Computed values

## cubic Ir4Ca3Ge4 in #217
PBEsol results
magnetic moment: 0.00 μB per atom

## monoclinic Sm2Si2O7 in #14
r2SCAN results
remark: 4f moments left out
magnetic moment: 0.00 μB per atom

## monoclinic SnHfO4 in #13
r2SCAN results
magnetic moment: 0.00 μB per atom

## rhombohedral Al3CdSb3Te in #160
r2SCAN+rVV10 results
magnetic moment: 0.00 μB per atom

## orthorhombic CuCsO in #63
r2SCAN+rVV10 results
magnetic moment: 0.00 μB per atom

## rhombohedral PbNiB2O6 in #148
r2SCAN+U+rVV10 results
magnetic moment: 0.00 μB per atom

## double perovskite PtNiLa2O6
r2SCAN results
magnetic moment: 0.00 μB per atom

## Cu2InGaS4 in I-42m
r2SCAN+rVV10 results
magnetic moment: 0.00 μB per atom

## tetragonal RuBa2O5 in #107
r2SCAN results
magnetic moment: 0.00 μB per atom

## orthorhombic AgTl4Br4F in #71
HSE06+D3 results
magnetic moment: 0.00 μB per atom

## tetragonal Pt4Zr3Sb4 in #121
r2SCAN results
magnetic moment: 0.00 μB per atom

## tetragonal Ti4ON4 in #87
r2SCAN+rVV10 results
magnetic moment: 0.00 μB per atom

## orthorhombic Fe15MnRb16F48 in #69
HSE06 results
remark: the magnetic order is undecided
magnetic moment: 0.01 μB per atom

## Sr5Bi3O in I4/mcm
r2SCAN+rVV10 results
magnetic moment: 0.00 μB per atom

## hexagonal TiCaO3 in #194
r2SCAN results
magnetic moment: 0.00 μB per atom

## orthorhombic Ag3Ir in #65
r2SCAN results
remark: the magnetic order is undecided
magnetic moment: 0.11 μB per atom

## tetragonal Al2CuAgTe4 in #82
HSE06+D3 results
magnetic moment: 0.00 μB per atom

## orthorhombic SnAg2Te2Se in #36
r2SCAN+rVV10 results
magnetic moment: 0.00 μB per atom

## cubic In8AsP7 in #216
HSE06 results
magnetic moment: 0.00 μB per atom

## orthorhombic SnCd2Rh3 in #65
r2SCAN results
magnetic moment: 0.00 μB per atom

## monoclinic Zn24V15O64As in #8
r2SCAN results
magnetic moment: 0.00 μB per atom

## epsilon-V4Ag2O11
HSE06 results
magnetic moment: 0.00 μB per atom

## monoclinic Sr3P2O8 in #15
r2SCAN results
magnetic moment: 0.00 μB per atom

## tetragonal Pd9Ta2Zr in #139
r2SCAN results
magnetic moment: 0.00 μB per atom

## hexagonal Ti5P3 in #193
PBEsol results
magnetic moment: 0.00 μB per atom

## TiZn4 in R-3m
r2SCAN+rVV10 results
magnetic moment: 0.00 μB per atom

## NiAs-type CrSb in #194
r2SCAN results
magnetic moment: 0.00 μB per atom

## orthorhombic CrScZnS4 in #74
r2SCAN results
magnetic moment: 0.00 μB per atom

## tetragonal GaZn2CuSe4 in #82
HSE06 results
magnetic moment: 0.00 μB per atom

## BaCoTeO6 in P312
r2SCANh results
remark: the magnetic order is undecided
magnetic moment: 0.00 μB per atom

## VOCl in Pmmn
r2SCAN+rVV10 results
magnetic moment: 0.00 μB per atom

## rhombohedral Bi3SbTe6 in #166
r2SCAN+D4 results
magnetic moment: 0.00 μB per atom